Calculations on Y<sub>6</sub>MoO<sub>12</sub> (R-3, rhombohedral) with r2SCAN shifted to the HSE06 gap yield a photon energy at which the direct absorption coefficient reaches 1 μm⁻¹ of 3.71 eV, a calculated onset energy in excess of the band gap E<sub>g</sub> of 0.07 eV, a photon energy at which the direct absorption coefficient reaches 10 μm⁻¹ of 4.02 eV, a coefficient of direct absorption for 589 nm light of 0.00 per μm and an ideal solar cell efficiency for a 0.5 μm thick absorber with direct absorption only of 0.5 %.
With r²SCAN, we obtain for LaZn2Ga (Amm2) an average Bader charge of La of 1.35 e, an average Bader charge of Zn of -0.38 e and an average Bader charge of Ga of -0.58 e.
Calculations on Y<sub>2</sub>HfO<sub>5</sub> (C2/c, monoclinic) with r²SCAN yield a hull distance of 65 meV per atom, an E<sub>coh</sub> of 7.41 eV/atom, a crystal density of 6.42 g/cc and a SOC-corrected formation energy of -3.808 eV/atom.
With r²SCAN, we obtain for Rb<sub>3</sub>AcV<sub>2</sub>O<sub>8</sub> (P-3m1, trigonal) a heat of formation of -2.75 eV/atom.
With r²SCAN, we obtain for Y2Pd3Pt3 (Pmmm) a number of 4d electrons per yttrium atom in filled states of 2.1, a centroid of the occupied Y 4d PDOS (E<sub>F</sub> = 0) of -3.04 eV, a number of 4d electrons per palladium atom in filled states of 9.3, a centroid of the occupied Pd 4d PDOS (E<sub>F</sub> = 0) of -2.63 eV, a number of 5d electrons per platinum atom in filled states of 9.0 and a centroid of the occupied Pt 5d PDOS (E<sub>F</sub> = 0) of -2.80 eV.
Calculations on TiVMnFe (F-43m, cubic) with r²SCAN yield a Ti 3d PDOS at E<sub>F</sub> (states/eV/Ti atom) of 0.55, a V 3d PDOS at E<sub>F</sub> (states/eV/V atom) of 0.43, a Mn 3d PDOS at E<sub>F</sub> (states/eV/Mn atom) of 0.55 and a Fe 3d PDOS at E<sub>F</sub> (states/eV/Fe atom) of 0.36.
Calculations on Ca2UN3 (Immm) with r²SCAN yield a volume of 14.8 Å^3/atom.
Calculations on Pu<sub>2</sub>(CN<sub>2</sub>)<sub>3</sub> (C2/m, monoclinic) with r²SCAN yield an average QTAIM atomic volume of Pu of 19.1 Å³, an average QTAIM atomic volume of C of 6.2 Å³ and an average QTAIM atomic volume of N of 16.1 Å³.